Relaxed structures from a DFT study of Sb on Al's site at the Al core of the 30° Shockley partial in AlSb (F-43m)

They can include metastable forms and reference structures, such as a clean host or a free molecule. Learned potentials proposed many of the starting structures, and made any amorphous part.

The defect in the perfect supercell (Al287Sb289), relaxed in r2SCAN:
576
Lattice="22.7057 -21.4071 0 22.7057 21.4071 0 0 0 17.4789" pbc="T T T"
Al 22.704 -21.402 0
Sb 22.704 -18.726 0
Al 25.226 -17.838 0
Sb 17.66 -15.157 0
Sb 25.225 -15.162 0.001
Al 20.182 -14.267 0
Al 27.747 -14.271 0.001
Sb 12.614 -11.59 0
Sb 20.183 -11.592 0
Sb 27.743 -11.594 0.003
Al 15.137 -10.7 0
Al 22.705 -10.701 0
Al 30.265 -10.707 0.003
Sb 15.137 -8.025 0
Sb 22.707 -8.026 -0.001
Sb 30.268 -8.025 0.002
Al 10.092 -7.133 0
Al 17.66 -7.134 -0.001
Al 25.229 -7.132 -0.001
Sb 10.091 -4.458 0
Sb 17.661 -4.459 -0.001
Sb 25.231 -4.457 0
Sb 32.833 -4.41 0
Al 5.044 -3.566 0
Al 12.614 -3.568 0
Al 20.185 -3.569 -0.001
Al 27.754 -3.564 0
Sb 5.044 -0.891 0
Sb 12.614 -0.892 0
Sb 20.186 -0.894 -0.001
Sb 27.755 -0.888 -0.001
Al 7.567 -0.002 0
Al 15.137 -0.002 -0.001
Al 22.708 0 -0.001
Sb 7.566 2.673 0
Sb 15.138 2.674 -0.001
Sb 22.708 2.676 -0.001
Sb 30.276 2.681 -0.001
Sb 37.843 2.688 0.001
Al 10.09 3.561 0.001
Al 17.663 3.559 -0.002
Al 25.231 3.569 -0.001
Al 32.799 3.576 0
Al 40.365 3.575 -0.001
Sb 10.088 6.236 0.001
Sb 17.664 6.234 0.001
Sb 25.23 6.246 -0.001
Sb 32.797 6.251 0
Al 12.612 7.128 0.004
Al 20.186 7.132 0.001
Al 27.753 7.139 -0.001
Al 35.32 7.142 0
Sb 12.611 9.808 0.006
Sb 20.188 9.81 0.003
Sb 27.753 9.815 -0.001
Al 22.711 10.706 0
Al 30.275 10.708 -0.001
Sb 22.709 13.382 0.002
Sb 30.274 13.383 0
Al 25.232 14.275 0.001
Sb 25.227 16.95 0
Al 32.768 -7.069 0.069
Al 15.172 10.646 0.059
Sb 15.255 13.342 0.203
Al 21.441 -17.837 2.185
Sb 21.442 -15.161 2.185
Sb 29.01 -15.164 2.185
Al 16.398 -14.267 2.185
Al 23.964 -14.27 2.186
Sb 16.398 -11.592 2.184
Sb 23.963 -11.594 2.186
Sb 31.53 -11.597 2.186
Al 11.353 -10.699 2.184
Al 18.921 -10.701 2.184
Al 26.484 -10.701 2.188
Sb 11.353 -8.024 2.184
Sb 18.922 -8.026 2.184
Sb 26.485 -8.026 2.186
Sb 34.05 -8.035 2.199
Al 13.876 -7.134 2.184
Al 21.445 -7.136 2.184
Al 29.005 -7.13 2.189
Al 36.535 -7.068 2.242
Sb 6.306 -4.458 2.185
Sb 13.876 -4.458 2.184
Sb 21.447 -4.461 2.183
Sb 29.021 -4.454 2.182
Sb 36.563 -4.409 2.156
Al 8.829 -3.567 2.185
Al 16.399 -3.568 2.184
Al 23.969 -3.566 2.184
Al 31.545 -3.553 2.179
Al 39.102 -3.566 2.181
Sb 1.259 -0.889 2.184
Sb 8.829 -0.892 2.185
Sb 16.4 -0.893 2.184
Sb 23.97 -0.891 2.184
Sb 31.537 -0.879 2.186
Sb 39.1 -0.887 2.179
Al 3.782 0.001 2.185
Al 11.352 -0.004 2.186
Al 18.924 -0.004 2.184
Al 26.493 0.002 2.183
Al 34.064 0.006 2.176
Al 41.622 0.004 2.183
Sb 3.782 2.677 2.185
Sb 11.352 2.671 2.186
Sb 18.925 2.671 2.184
Sb 26.492 2.678 2.184
Sb 34.058 2.683 2.185
Sb 41.625 2.68 2.184
Al 6.305 3.567 2.185
Al 13.875 3.56 2.186
Al 21.447 3.566 2.185
Al 29.015 3.572 2.183
Al 36.581 3.576 2.184
Sb 13.877 6.235 2.187
Sb 21.447 6.243 2.185
Sb 29.014 6.248 2.184
Sb 36.581 6.251 2.185
Al 8.827 7.133 2.185
Al 16.412 7.091 2.203
Al 23.97 7.137 2.184
Al 31.536 7.142 2.184
Sb 16.429 9.754 2.23
Sb 23.97 9.813 2.185
Sb 31.536 9.817 2.184
Al 11.348 10.691 2.19
Al 18.93 10.7 2.189
Al 26.492 10.707 2.184
Sb 18.927 13.381 2.189
Sb 26.491 13.382 2.185
Al 21.452 14.277 2.188
Al 29.014 14.274 2.185
Sb 21.438 16.953 2.18
Al 23.962 17.842 2.183
Al 22.703 -21.404 4.369
Sb 22.704 -18.729 4.369
Al 25.227 -17.838 4.37
Sb 17.659 -15.16 4.37
Sb 25.227 -15.162 4.37
Al 20.181 -14.269 4.37
Al 27.749 -14.27 4.37
Sb 12.614 -11.59 4.37
Sb 20.181 -11.593 4.37
Sb 27.749 -11.594 4.37
Al 15.137 -10.7 4.369
Al 22.703 -10.702 4.37
Al 30.27 -10.701 4.371
Sb 15.137 -8.025 4.369
Sb 22.704 -8.026 4.37
Sb 30.271 -8.025 4.371
Al 10.092 -7.133 4.369
Al 17.66 -7.135 4.369
Al 25.226 -7.132 4.37
Al 32.789 -7.122 4.379
Sb 10.091 -4.458 4.37
Sb 17.661 -4.459 4.369
Sb 25.232 -4.457 4.369
Sb 40.364 -4.451 4.369
Sb 32.799 -4.449 4.368
Al 5.044 -3.565 4.369
Al 12.614 -3.569 4.37
Al 20.186 -3.571 4.368
Al 27.755 -3.564 4.367
Al 35.322 -3.553 4.363
Sb 5.045 -0.89 4.37
Sb 12.615 -0.893 4.37
Sb 20.187 -0.897 4.367
Sb 27.753 -0.888 4.369
Sb 35.317 -0.879 4.37
Sb 42.886 -0.887 4.368
Al 7.567 0.001 4.37
Al 15.138 -0.004 4.37
Al 22.708 -0.001 4.369
Al 30.275 0.008 4.37
Al 37.843 0.005 4.366
Sb 7.568 2.677 4.37
Sb 15.139 2.671 4.37
Sb 22.709 2.675 4.369
Sb 30.275 2.683 4.37
Sb 37.842 2.681 4.369
Al 17.667 3.548 4.376
Al 10.091 3.567 4.37
Al 25.232 3.569 4.369
Al 32.798 3.575 4.368
Al 40.364 3.572 4.369
Sb 10.091 6.244 4.37
Sb 17.673 6.22 4.385
Sb 25.232 6.245 4.369
Sb 32.797 6.251 4.369
Al 12.615 7.132 4.37
Al 20.188 7.134 4.371
Al 27.754 7.139 4.369
Al 35.32 7.141 4.37
Sb 12.616 9.81 4.373
Sb 20.192 9.812 4.373
Sb 27.754 9.815 4.369
Al 15.139 10.7 4.372
Al 22.713 10.706 4.372
Al 30.276 10.708 4.369
Sb 15.14 13.381 4.372
Sb 22.709 13.382 4.373
Sb 30.275 13.383 4.37
Al 17.662 14.284 4.371
Al 25.232 14.276 4.37
Sb 25.226 16.951 4.368
Al 20.182 17.844 4.369
Al 21.442 -17.837 6.554
Sb 21.443 -15.161 6.554
Sb 29.012 -15.162 6.554
Al 16.397 -14.268 6.554
Al 23.965 -14.27 6.554
Sb 16.397 -11.592 6.554
Sb 23.965 -11.594 6.554
Sb 31.535 -11.594 6.554
Al 11.353 -10.699 6.554
Al 18.919 -10.701 6.554
Al 26.487 -10.701 6.554
Al 34.056 -10.7 6.554
Sb 11.353 -8.024 6.554
Sb 18.921 -8.026 6.554
Sb 26.488 -8.025 6.554
Sb 34.059 -8.024 6.554
Al 13.876 -7.135 6.554
Al 21.443 -7.135 6.554
Al 29.008 -7.13 6.554
Al 36.581 -7.127 6.554
Sb 6.306 -4.456 6.554
Sb 13.876 -4.46 6.554
Sb 21.447 -4.46 6.554
Sb 29.014 -4.455 6.554
Sb 36.578 -4.451 6.554
Al 8.829 -3.566 6.554
Al 16.399 -3.57 6.554
Al 23.97 -3.566 6.554
Al 31.537 -3.561 6.554
Al 39.102 -3.562 6.554
Sb 1.26 -0.889 6.554
Sb 8.829 -0.89 6.554
Sb 16.401 -0.895 6.554
Sb 23.969 -0.891 6.554
Sb 31.536 -0.885 6.554
Sb 39.102 -0.886 6.554
Al 3.782 0.002 6.554
Al 11.353 0 6.554
Al 18.927 -0.014 6.554
Al 26.492 0.002 6.554
Al 34.058 0.011 6.554
Al 41.625 0.003 6.554
Sb 3.783 2.678 6.554
Sb 11.353 2.676 6.554
Sb 18.932 2.657 6.554
Sb 26.492 2.678 6.554
Sb 34.057 2.686 6.554
Sb 41.625 2.679 6.554
Al 6.306 3.569 6.554
Al 13.877 3.564 6.554
Al 21.449 3.565 6.554
Al 29.014 3.574 6.554
Al 36.581 3.572 6.554
Sb 13.878 6.241 6.554
Sb 21.451 6.242 6.554
Sb 29.013 6.249 6.554
Sb 36.58 6.249 6.554
Al 8.829 7.136 6.554
Al 16.4 7.132 6.554
Al 23.973 7.136 6.554
Al 31.536 7.141 6.554
Sb 16.401 9.812 6.554
Sb 23.975 9.812 6.554
Sb 31.536 9.816 6.554
Al 18.924 10.706 6.554
Al 26.495 10.707 6.554
Sb 18.921 13.382 6.554
Sb 26.493 13.383 6.554
Al 21.445 14.277 6.554
Al 29.015 14.276 6.554
Sb 21.443 16.952 6.554
Al 23.966 17.843 6.554
Al 22.703 -21.404 8.739
Sb 22.704 -18.729 8.739
Al 25.227 -17.838 8.739
Sb 17.659 -15.16 8.739
Sb 25.227 -15.162 8.739
Al 20.181 -14.269 8.739
Al 27.749 -14.27 8.739
Sb 12.614 -11.59 8.739
Sb 20.181 -11.593 8.739
Sb 27.749 -11.594 8.738
Al 15.137 -10.7 8.739
Al 22.703 -10.702 8.738
Al 30.27 -10.7 8.737
Sb 15.137 -8.025 8.739
Sb 22.704 -8.026 8.739
Sb 30.271 -8.025 8.738
Al 10.092 -7.133 8.739
Al 17.66 -7.135 8.74
Al 25.226 -7.132 8.738
Al 32.789 -7.122 8.73
Sb 10.091 -4.458 8.739
Sb 17.661 -4.459 8.739
Sb 25.232 -4.457 8.74
Sb 40.364 -4.451 8.74
Sb 32.799 -4.449 8.74
Al 5.044 -3.565 8.74
Al 12.614 -3.569 8.739
Al 20.186 -3.571 8.74
Al 27.756 -3.564 8.742
Al 35.322 -3.553 8.745
Sb 5.045 -0.89 8.739
Sb 12.615 -0.893 8.738
Sb 20.187 -0.897 8.742
Sb 27.753 -0.888 8.739
Sb 35.317 -0.879 8.738
Sb 42.886 -0.887 8.74
Al 7.567 0.001 8.739
Al 15.138 -0.004 8.739
Al 22.709 -0.001 8.74
Al 30.275 0.008 8.739
Al 37.843 0.005 8.742
Sb 7.568 2.677 8.739
Sb 15.139 2.671 8.738
Sb 22.709 2.675 8.74
Sb 30.275 2.683 8.738
Sb 37.842 2.681 8.739
Al 17.667 3.548 8.732
Al 10.091 3.567 8.739
Al 25.232 3.569 8.74
Al 32.798 3.575 8.74
Al 40.364 3.572 8.739
Sb 10.091 6.243 8.739
Sb 17.673 6.22 8.723
Sb 25.232 6.245 8.74
Sb 32.797 6.251 8.739
Al 12.615 7.132 8.738
Al 20.188 7.134 8.737
Al 27.754 7.139 8.74
Al 35.32 7.141 8.739
Sb 12.616 9.81 8.735
Sb 20.192 9.812 8.735
Sb 27.754 9.815 8.74
Al 15.139 10.7 8.737
Al 22.713 10.706 8.737
Al 30.276 10.708 8.739
Sb 15.14 13.381 8.737
Sb 22.709 13.382 8.736
Sb 30.275 13.383 8.739
Al 17.662 14.284 8.738
Al 25.232 14.276 8.738
Sb 25.226 16.951 8.74
Al 20.182 17.844 8.74
Al 21.441 -17.837 10.924
Sb 21.442 -15.161 10.923
Sb 29.01 -15.164 10.923
Al 16.398 -14.267 10.924
Al 23.964 -14.27 10.923
Sb 16.398 -11.592 10.924
Sb 23.963 -11.594 10.922
Sb 31.53 -11.597 10.922
Al 11.353 -10.699 10.924
Al 18.921 -10.701 10.924
Al 26.484 -10.701 10.921
Sb 11.353 -8.024 10.924
Sb 18.922 -8.026 10.924
Sb 26.485 -8.026 10.923
Sb 34.05 -8.035 10.91
Al 13.876 -7.134 10.924
Al 21.445 -7.136 10.925
Al 29.005 -7.13 10.92
Al 36.534 -7.068 10.867
Sb 6.306 -4.458 10.924
Sb 13.876 -4.458 10.924
Sb 21.447 -4.461 10.925
Sb 29.021 -4.454 10.926
Al 8.829 -3.567 10.924
Al 16.399 -3.568 10.924
Al 23.969 -3.566 10.924
Al 31.545 -3.553 10.93
Al 39.102 -3.566 10.927
Sb 1.259 -0.889 10.924
Sb 8.829 -0.892 10.923
Sb 16.4 -0.893 10.924
Sb 23.97 -0.891 10.925
Sb 31.537 -0.879 10.922
Sb 39.1 -0.887 10.929
Al 3.782 0.001 10.924
Al 11.352 -0.004 10.923
Al 18.924 -0.004 10.925
Al 26.493 0.002 10.925
Al 34.064 0.006 10.932
Al 41.622 0.004 10.925
Sb 3.782 2.677 10.924
Sb 11.352 2.671 10.922
Sb 18.925 2.671 10.924
Sb 26.492 2.678 10.925
Sb 34.059 2.683 10.924
Sb 41.625 2.68 10.924
Al 6.305 3.567 10.924
Al 13.875 3.56 10.923
Al 21.447 3.566 10.924
Al 29.015 3.572 10.925
Al 36.581 3.576 10.924
Sb 13.877 6.235 10.921
Sb 21.447 6.243 10.923
Sb 29.014 6.248 10.924
Sb 36.581 6.251 10.923
Al 8.827 7.133 10.924
Al 16.412 7.091 10.905
Al 23.97 7.137 10.924
Al 31.536 7.142 10.924
Sb 16.428 9.754 10.878
Sb 23.97 9.813 10.923
Sb 31.536 9.817 10.924
Al 11.348 10.691 10.918
Al 18.93 10.7 10.919
Al 26.492 10.707 10.924
Sb 18.927 13.381 10.919
Sb 26.491 13.382 10.923
Al 21.452 14.277 10.92
Al 29.014 14.274 10.924
Sb 21.438 16.953 10.929
Al 23.962 17.842 10.925
Sb 36.563 -4.409 10.953
Sb 15.256 13.342 12.905
Al 32.768 -7.069 13.04
Al 15.172 10.646 13.05
Al 22.704 -21.402 13.109
Sb 22.704 -18.726 13.109
Al 25.226 -17.838 13.108
Sb 17.66 -15.157 13.109
Sb 25.225 -15.162 13.108
Al 20.182 -14.267 13.109
Al 27.747 -14.271 13.107
Sb 12.614 -11.59 13.109
Sb 20.183 -11.592 13.109
Sb 27.743 -11.594 13.105
Al 15.137 -10.7 13.109
Al 22.705 -10.701 13.109
Al 30.265 -10.707 13.105
Sb 15.137 -8.025 13.109
Sb 22.707 -8.026 13.109
Sb 30.268 -8.025 13.107
Al 10.092 -7.133 13.109
Al 17.66 -7.134 13.109
Al 25.229 -7.132 13.109
Sb 10.091 -4.458 13.109
Sb 17.661 -4.459 13.109
Sb 25.231 -4.457 13.109
Sb 32.833 -4.41 13.108
Sb 40.348 -4.41 13.139
Al 5.044 -3.566 13.108
Al 12.614 -3.568 13.109
Al 20.185 -3.569 13.109
Al 27.754 -3.564 13.108
Sb 5.044 -0.891 13.108
Sb 12.614 -0.892 13.109
Sb 20.186 -0.894 13.109
Sb 27.755 -0.888 13.109
Sb 35.322 -0.885 13.112
Sb 42.888 -0.88 13.11
Al 7.567 -0.002 13.108
Al 15.137 -0.002 13.109
Al 22.708 0 13.109
Al 30.279 0.005 13.112
Al 37.838 0.014 13.117
Sb 7.566 2.673 13.108
Sb 15.138 2.674 13.109
Sb 22.708 2.676 13.109
Sb 30.276 2.681 13.109
Sb 37.843 2.688 13.107
Al 10.09 3.561 13.107
Al 17.663 3.559 13.11
Al 25.231 3.569 13.109
Al 32.799 3.576 13.108
Al 40.365 3.575 13.109
Sb 10.088 6.236 13.107
Sb 17.664 6.234 13.108
Sb 25.23 6.246 13.109
Sb 32.797 6.251 13.108
Al 12.612 7.128 13.105
Al 20.186 7.132 13.107
Al 27.753 7.139 13.109
Al 35.32 7.141 13.109
Sb 12.61 9.808 13.102
Sb 20.188 9.81 13.105
Sb 27.753 9.815 13.109
Al 22.711 10.706 13.108
Al 30.275 10.708 13.109
Sb 22.709 13.382 13.107
Sb 30.274 13.383 13.109
Al 17.736 14.338 13.119
Al 25.232 14.275 13.108
Sb 25.227 16.95 13.109
Al 20.173 17.853 13.113
Al 35.393 -3.563 13.235
Al 21.442 -17.835 15.294
Sb 21.444 -15.159 15.294
Sb 28.991 -15.184 15.294
Al 16.399 -14.266 15.294
Al 23.966 -14.269 15.294
Sb 31.479 -11.651 15.294
Sb 16.399 -11.591 15.294
Sb 23.966 -11.593 15.294
Al 33.988 -10.761 15.294
Al 11.353 -10.7 15.294
Al 18.921 -10.7 15.294
Al 26.488 -10.701 15.294
Sb 33.826 -8.064 15.294
Sb 11.353 -8.024 15.294
Sb 18.922 -8.025 15.294
Sb 26.492 -8.025 15.294
Al 13.876 -7.134 15.294
Al 21.445 -7.134 15.294
Al 29.012 -7.124 15.294
Sb 36.582 -4.721 15.294
Sb 6.306 -4.457 15.294
Sb 13.876 -4.458 15.294
Sb 21.447 -4.459 15.294
Sb 29.016 -4.452 15.294
Al 8.829 -3.567 15.294
Al 16.399 -3.568 15.294
Al 23.969 -3.566 15.294
Al 31.541 -3.566 15.294
Al 38.958 -3.564 15.294
Sb 1.257 -0.891 15.294
Sb 8.829 -0.891 15.294
Sb 16.4 -0.893 15.294
Sb 23.97 -0.89 15.294
Sb 31.543 -0.886 15.294
Sb 39.1 -0.886 15.294
Al 3.779 -0.005 15.294
Al 11.353 -0.001 15.294
Al 18.924 -0.005 15.294
Al 26.493 0.002 15.294
Al 34.069 0.014 15.294
Al 41.616 0.005 15.294
Sb 3.775 2.669 15.294
Sb 11.353 2.675 15.294
Sb 18.925 2.67 15.294
Sb 26.492 2.678 15.294
Sb 34.058 2.689 15.294
Sb 41.626 2.682 15.294
Al 6.296 3.552 15.294
Al 13.876 3.567 15.294
Al 21.447 3.567 15.294
Al 29.015 3.572 15.294
Al 36.582 3.576 15.294
Sb 13.876 6.245 15.294
Sb 21.446 6.243 15.294
Sb 29.014 6.248 15.294
Sb 36.581 6.252 15.294
Al 8.806 7.093 15.294
Al 16.404 7.127 15.294
Al 23.969 7.137 15.294
Al 31.537 7.141 15.294
Sb 16.406 9.807 15.294
Sb 23.969 9.813 15.294
Sb 31.536 9.816 15.294
Al 18.93 10.691 15.294
Al 26.492 10.707 15.294
Sb 13.878 12.735 15.293
Sb 18.939 13.371 15.294
Sb 26.491 13.382 15.294
Al 21.458 14.281 15.294
Al 29.013 14.275 15.294
Sb 21.44 16.955 15.294
Al 23.964 17.841 15.294
Sb 40.348 -4.411 17.448
Al 35.393 -3.563 17.352
Sb 35.322 -0.885 17.475
Sb 42.888 -0.88 17.477
Al 30.279 0.005 17.475
Al 37.838 0.014 17.471
Al 17.735 14.338 17.469
Al 20.173 17.853 17.475
